formula, system, functional, remark, result
interstitial-type O defect near the boundary of non-crystalline ZrO2 on non-crystalline Al2O3, "4.9 Å deep in the a-Al2O3 layer measured from interface 1, with bonds to 2 Al and 1 O when charged +2, and to 4 Al when charged -2", HSE06, one site in one model; the glass itself may hold the carrier; not converged with the cell's size; this method missed its lab check; includes rebonding, configuration coordinate displacement ΔQ for the +2/+1 transition 8.7 amu^½ Å
a-Ga-Zn-O (cation ratio Ga:Zn = 5:1), "Ga atom (bonded to 4 O; 3.55 Å from the defect) at an O vacancy holding one H (charge -1; as H on metal; the missing O was bonded to 3 Ga; nearest metals Ga at 1.6 Å, Ga at 1.7 Å, Ga at 2.1 Å, Ga at 3.2 Å and Ga at 3.6 Å)", r²SCAN, "not checked against measurements; a learned potential made the glass; metals trap two of the electrons; without the cell's charged background, about 0.2 eV higher per unit of positive charge; with the core hole its sign may differ", "Ga 1s binding energy shift without final-state effects, relative to the Ga average in the defect-free film -0.20 eV; initial-state gallium 1s core-electron binding energy minus that of the same atom without the defect -0.02 eV"